First-principles data

RPBE ΔSCF on r²SCAN+rVV10 geometries run on bare Ta(110), surface Ta atom (bonded to 10 Ta, and to F of the adsorbate; level with the adsorbate-free surface's top heavy atom; one of 4 alike) beside reacted MoF6 (split into F4Mo (on Ta) and 2 × F (on Ta)), coverage 0.81 per nm² (remark: its lab check passed, but had no case like this; other products may be lower) finished: EB(Ta 4f7/2) (EF = 0, calibrated to one experimental line) = 22.07 eV, ΔBE(Ta 4f7/2) vs. the substrate peak = 0.50 eV
r²SCAN ΔSCF on r²SCAN+rVV10 geometries run on bare cubic TaN(100), distorted, surface Ta atom (bonded to 5 N, and to Co of the adsorbate; 0.6 Å below the adsorbate-free surface's top heavy atom; one of 2 alike) beside intact adsorbed CoCp2, coverage 0.65 per nm² (remark: its lab check passed, but had no case like this; the thin slab distorts; the surface is metastable, as it has a lower form; partly dissociated, with a bond stretched by over 18%; the slab is probably too thin, so it may be 0.4 eV off; its calibration, in a metal, may not carry over) finished: EB(Ta 4f7/2) (EF = 0, calibrated to one experimental line) = 23.85 eV
PBEsol ΔSCF on r²SCAN+rVV10 geometries run on amorphous Ta2O5 surface at a coverage of 4.7 OH per nm², Ta atom (in Cl3Ta; bonded to 3 Cl, and to 3 O of the surface) of the adsorbed product of the step O-H* + O-TaCl4* → (O)2TaCl3* + HCl (earlier: TaCl5 binds at O-H and loses Cl as HCl), surface coverage 0.79 nm⁻² (remark: its lab check passed, but had no case like this; one small patch, and a learned potential made the glass; the surface is metastable, as it has a lower form; its calibration, in a metal, may not carry over; the product may have lower forms; less sure for a transition metal in a compound) finished: Ta 4f7/2 binding energy (referenced to the vacuum level of the adsorbate-free surface, calibrated to one measured line) = 30.07 eV
r²SCAN ΔSCF on r²SCAN+rVV10 geometries run on low-cristobalite SiO2 (101) facet terminated by single silanols at 4.9/nm², Ta atom (in C8H24N4O3Ta; bonded to 4 N and O, and to O of the surface) of the adsorbed product of the step O-Ta(NMe2)4* + O3 → O-Ta(NMe2)3(NMeCH2-OOOH)* (earlier: Ta(NMe2)5 binds at O-H and loses NMe2 as HNMe2), surface coverage 0.61 nm⁻² (remark: its lab check passed, but had no case like this; its calibration, in a metal, may not carry over; the product may have lower forms; less sure for a transition metal in a compound) finished: Ta 4f7/2 binding energy (referenced to the vacuum level of the adsorbate-free surface, calibrated to one measured line) = 30.61 eV